Calculated properties

Within r²SCAN+rVV10 shifted to the HSE06 gap, K2PrBiS4 (space group P2/m) is found to have a long-wavelength limit of the optical refractive index n_∞ of 2.45, a high-frequency dielectric constant ε_∞ of 5.98, a 589 nm refractive index of 2.63, an optical birefringence (λ → ∞) of 0.200, a birefringence Δn at 589 nm of 0.278 and an Abbe number of 9.7.

Within r²SCAN+rVV10 shifted to the HSE06 gap, C24H38Si2 (space group P-1) is found to have a long-wavelength limit of the optical refractive index n_∞ of 1.76, a high-frequency dielectric constant ε_∞ of 3.11, a 589 nm refractive index of 1.83, an optical birefringence (λ → ∞) of 0.305, a birefringence Δn at 589 nm of 0.409 and an Abbe number of 14.

Ba2LaAg5S6 (space group C2/m) was studied in r²SCAN shifted to the HSE06 gap, where its long-wavelength limit of the optical refractive index n_∞ equals 2.50, its high-frequency dielectric constant ε_∞ equals 6.23, its 589 nm refractive index equals 2.69, its optical birefringence (λ → ∞) equals 0.072, its birefringence Δn at 589 nm equals 0.071 and its threshold energy for direct absorption of 1 per micrometer equals 2.47 eV.

Within r²SCAN+rVV10 shifted to the HSE06 gap, C4H5BrN2S (space group Pca21) is found to have a long-wavelength limit of the optical refractive index n_∞ of 1.90, a high-frequency dielectric constant ε_∞ of 3.60, a 589 nm refractive index of 2.00, an optical birefringence (λ → ∞) of 0.263, a birefringence Δn at 589 nm of 0.321 and an Abbe number of 9.4.

TlBaSeBr (space group R-3m) was studied in r²SCAN+rVV10 shifted to the HSE06 gap, where its long-wavelength limit of the optical refractive index n_∞ equals 2.32, its high-frequency dielectric constant ε_∞ equals 5.36, its 589 nm refractive index equals 2.53, its optical birefringence (λ → ∞) equals 0.032, its birefringence Δn at 589 nm equals 0.008 and its threshold energy for direct absorption of 1 per micrometer equals 2.70 eV.

Within r²SCAN shifted to the HSE06 gap, KVO2(SeO4)·3H2O (space group P21) is found to have a long-wavelength limit of the optical refractive index n_∞ of 1.70, a high-frequency dielectric constant ε_∞ of 2.88, a 589 nm refractive index of 1.73, an optical birefringence (λ → ∞) of 0.117, a birefringence Δn at 589 nm of 0.127 and an Abbe number of 34.

Within r²SCAN shifted to the HSE06 gap, Sr6BiAl(BO3)6 (space group R-3) is found to have a long-wavelength limit of the optical refractive index n_∞ of 1.78, a high-frequency dielectric constant ε_∞ of 3.16, a 589 nm refractive index of 1.80, an optical birefringence (λ → ∞) of 0.027, a birefringence Δn at 589 nm of 0.029 and an Abbe number of 47.

Within r²SCAN+U+rVV10 shifted to the HSE06 gap, RbCo2SbBr8 (space group R-3) is found to have a long-wavelength limit of the optical refractive index n_∞ of 2.07, a high-frequency dielectric constant ε_∞ of 4.27, a 589 nm refractive index of 2.18, an optical birefringence (λ → ∞) of 0.019, a birefringence Δn at 589 nm of 0.027 and an Abbe number of 12.

Within r²SCAN shifted to the HSE06 gap + SOC, Y2Te3 (space group C2/m) is found to have a long-wavelength limit of the optical refractive index n_∞ of 2.87, a high-frequency dielectric constant ε_∞ of 8.25, a 589 nm refractive index of 3.79, an optical birefringence (λ → ∞) of 0.046, a birefringence Δn at 589 nm of 0.081 and a threshold energy for direct absorption of 1 per micrometer of 1.94 eV.

IrSI (space group Pmmn) was studied in r²SCAN+rVV10 shifted to the HSE06 gap, where its long-wavelength limit of the optical refractive index n_∞ equals 3.46, its high-frequency dielectric constant ε_∞ equals 12.0, its optical birefringence (λ → ∞) equals 1.508, its birefringence Δn at 589 nm equals 0.400, its threshold energy for direct absorption of 1 per micrometer equals 1.07 eV and its computed offset of the absorption onset above the band gap equals 0.10 eV.

Within r²SCAN shifted to the HSE06 gap, Ag2O (space group Cmcm) is found to have a long-wavelength limit of the optical refractive index n_∞ of 2.78, a high-frequency dielectric constant ε_∞ of 7.70, a 589 nm refractive index of 3.38, an optical birefringence (λ → ∞) of 0.134, a birefringence Δn at 589 nm of 0.310 and a threshold energy for direct absorption of 1 per micrometer of 2.01 eV. As measured, Ag2O (Pn-3m) has a refractive index of 2.7.

Na3GdBr3Cl3 (space group R3) was studied in r²SCAN+rVV10 shifted to the HSE06 gap, where its long-wavelength limit of the optical refractive index n_∞ equals 1.65, its high-frequency dielectric constant ε_∞ equals 2.72, its 589 nm refractive index equals 1.67, its optical birefringence (λ → ∞) equals 0.001, its birefringence Δn at 589 nm equals 0.001 and its Abbe number equals 49.